wurtzite Al$_{0.67}$Sc$_{0.33}$N(0001) film sandwiched between two Al(111) electrodes under short-circuit boundary conditions, 8 cation planes thick, ordered alloy with zigzag chains of the rarer cation, fcc Al strained to fit the film, abrupt single-domain model, with 1/3 N removed and 1/3 O added for each outermost cation at its top interface, polarized toward the top interface / PBEsol with a finer k-mesh on r2SCAN+rVV10 geometries (remark: not checked against measurements; an electrode reconstructed; an electrode reconstructed in the reference capacitor; includes any change in the interface's reconstruction) / energy change from the stoichiometric interface (relative to N2 and O2 at 0 K, uncorrected): -2.46 eV per N replaced